DFT results

- Ag2GeO3 (P212121), (001) surface, ending in Ag over O: DFT-r2SCAN outer atoms move out from slab middle (Ag) -0.78 Å
- CmPt2(311) slab (Fd-3m, No. 227), outermost layer half a layer of Pt, subsurface Cm: DFT-r2SCAN outer atoms move out from slab middle (Pt) -0.42 Å
- Ag2PSbSr2(11-24) slab (P-6m2, No. 187), outermost layer Ag2PSbSr2, subsurface Ag2PSbSr2: r²SCAN+rVV10 outer atoms move out from slab middle (P) -0.34 Å, outer atoms move out from slab middle (Sb) 0.45 Å
- orthorhombic O3PbSr(001) slab (Pnma, No. 62), outermost layer 2 O, subsurface O: DFT-r2SCAN outer atoms move out from slab middle (O) -0.26 Å
- C3Ta2Ti2(001) slab (C2/m, No. 12), outermost layer Ti, subsurface C: DFT-r2SCAN outer atoms move out from slab middle (Ti) -0.14 Å
- GdInPt4(110) slab (F-43m, No. 216), outermost layer half a layer of Pt, subsurface GdPt2In: DFT-r2SCAN outer atoms move out from slab middle (Pt) -0.32 Å
- As4S3Se2(010) slab (C2/c, No. 15), outermost layer S, subsurface Se2S2: r²SCAN+rVV10 outer atoms move out from slab middle (S) -0.06 Å
- ilmenite-type GeMgO3(0001) slab (R-3, No. 148), outermost layer Mg, subsurface 3 O: DFT-r2SCAN outer atoms move out from slab middle (Mg) -0.51 Å
- Al8CaFe4(110) slab (I4/mmm, No. 139), outermost layer half a layer of CaFe2, subsurface 2 Al: DFT-r2SCAN outer atoms move out from slab middle (Ca) 0.13 Å, outer atoms move out from slab middle (Fe) -0.17 Å
- PbSr(001) slab (Cmcm, No. 63), outermost layer half a layer of PbSr, subsurface PbSr: DFT-r2SCAN outer atoms move out from slab middle (Pb) 0.04 Å, outer atoms move out from slab middle (Sr) -0.10 Å
- β-Ni2O7P2(11-1) slab, outermost layer half a layer of O, subsurface half a layer of O and P: r²SCAN+U outer atoms move out from slab middle (O) -0.27 Å
- CeSn3(111) slab (Pm-3m, No. 221), outermost layer CeSn3, subsurface CeSn3: DFT-r2SCAN outer atoms move out from slab middle (Ce) -0.17 Å, outer atoms move out from slab middle (Sn) 0.02 Å
- ordered Mg0.5Cd0.5Te(010) slab (Pmc21, No. 26), outermost layer CdTe, subsurface MgTe: r²SCAN+rVV10 outer atoms move out from slab middle (Te) 0.23 Å, outer atoms move out from slab middle (Cd) -0.71 Å
- Br2Hg2S2Sn(10-2) slab (P21/c, No. 14), outermost layer S, subsurface Hg, S and Sn: r²SCAN+rVV10 outer atoms move out from slab middle (S) 0.05 Å
- AlV3O9 (C2/c), (100) surface, ending in half a plane of Al over O: DFT-r2SCAN outer atoms move out from slab middle (Al) -1.38 Å
- dolomite CaMg(CO3)2 (R-3), (01-12) surface, ending in C over O: DFT-r2SCAN outer atoms move out from slab middle (C) -0.61 Å
- SrRu3O9 (P21/m), (010) surface, ending in half a plane of SrO3 over 3 O: DFT-r2SCAN outer atoms move out from slab middle (Sr) 0.04 Å
- Rb2Ni(H2P2O7)2·2H2O(010) slab (P-1, No. 2), outermost layer half a layer of O, subsurface H and O: r²SCAN+U outer atoms move out from slab middle (O) -0.39 Å
- AgSnO(AsO4) (C2/c), (110) surface, ending in O over AgOAs: DFT-r2SCAN outer atoms move out from slab middle (O) -0.27 Å
- BaGeO9Si3(11-20) slab (P-6c2, No. 188), outermost layer half a layer of Si2O6, subsurface Si: DFT-r2SCAN outer atoms move out from slab middle (Si) -0.63 Å
- Sc2Ti2O7 (C2/m), (010) surface, ending in Sc over 2 O: DFT-r2SCAN outer atoms move out from slab middle (Sc) -0.27 Å
- AsBiLa3O(100) slab (P21/m, No. 11), outermost layer La, subsurface As: r²SCAN+rVV10 outer atoms move out from slab middle (La) -0.10 Å
- B4NiSc(100) slab (Pbam, No. 55), outermost layer B, subsurface ScNiB2: DFT-r2SCAN outer atoms move out from slab middle (B) -0.27 Å
- NbNiTe5 (Cmcm), (010) surface, ending in Te over 4 Te: r²SCAN+rVV10 outer atoms move out from slab middle (Te) -0.01 Å
- Ba2NiO6Rh(110) slab (Fm-3m, No. 225), outermost layer 2 O, subsurface Ba2NiRhO2: r²SCAN+U outer atoms move out from slab middle (O) -0.08 Å
- NSY2(0001) slab (R-3m, No. 166), outermost layer half a layer of S, subsurface Y: DFT-r2SCAN outer atoms move out from slab middle (S) -0.12 Å
- Ca5AgO6 (C2/m), (111) surface, ending in Ca2O2 over CaAgO2: DFT-r2SCAN outer atoms move out from slab middle (O) -0.03 Å, outer atoms move out from slab middle (Ca) 0.02 Å
- Ba2O9V3(10-1) slab (P21, No. 4), outermost layer O (out of BaO), subsurface Ba (out of BaO) and O: DFT-r2SCAN outer atoms move out from slab middle (O) -0.05 Å
- AgGaMg2S4(001) slab (I-42m, No. 121), outermost layer half a layer of Mg, subsurface 2 S: DFT-r2SCAN outer atoms move out from slab middle (Mg) -1.99 Å
- Zr5ZnSb3 (P63/mcm), (0001) surface, ending in half a plane of Zr2Zn over Zr3Sb3: DFT-r2SCAN outer atoms move out from slab middle (Zr) -0.20 Å, outer atoms move out from slab middle (Zn) -0.01 Å
- CdLu2S4(110) slab (Fd-3m, No. 227), outermost layer half a layer of Lu, subsurface S: DFT-r2SCAN outer atoms move out from slab middle (Lu) -0.19 Å
- Pd13B2 (P-1), (-212) surface, ending in Pd13B2 over Pd13B2: DFT-r2SCAN outer atoms move out from slab middle (B) 0.00 Å